Computed values

Within r²SCAN, the (110) surface plane of HfPd5In4 (#123) (d_slab = 9.4 Å) is found to have an average nearest-neighbor distance of 2.753 angstrom, a film thickness t from the outermost nuclear positions of 7.400 angstrom and a minimum atomic pair distance r_min of 2.672 angstrom.